Simulation summary

| Crystal | Method | Remark | γ_APB at μ_Al = μ_Al(elemental) [J/m2] |
|---|---|---|---|
| (1 0 0) antiphase boundary with Al excess and displacement vector 1/2[1 -1 1] in CsCl-structured RhAl | RPBE | not checked against measurements | 0.288 |